Calculated properties

With HSE06 on r2SCAN geometries, we obtain for the 21 Ga atoms in non-crystalline In–Ga–Zn oxide with [In]:[Ga]:[Zn] = 1:3:6 (no defects, quench #8) (remark: such values missed their lab check; a learned potential made the glass) a mean absolute C_Q(⁷¹Ga) (all sites) of 14.6 MHz and an average absolute nuclear quadrupole coupling constant (C_Q) of ⁷¹Ga for the 20 sites with 4-fold oxygen coordination of 14.4 MHz. With HSE06 on r2SCAN geometries, we obtain for the 48 Ga atoms in amorphous oxide of In and Ga in the atomic ratio 1:2 (no defects, quench #4) (remark: such values missed their lab check; a learned potential made the glass) a mean absolute C_Q(⁷¹Ga) (all sites) of 17.4 MHz, an average absolute nuclear quadrupole coupling constant (C_Q) of ⁷¹Ga for the 26 sites with 4-fold oxygen coordination of 19.2 MHz, an average absolute nuclear quadrupole coupling constant (C_Q) of ⁷¹Ga for the 19 sites with 5-fold oxygen coordination of 16.2 MHz and an average absolute nuclear quadrupole coupling constant (C_Q) of ⁷¹Ga for the 3 sites with 6-fold oxygen coordination of 9.7 MHz.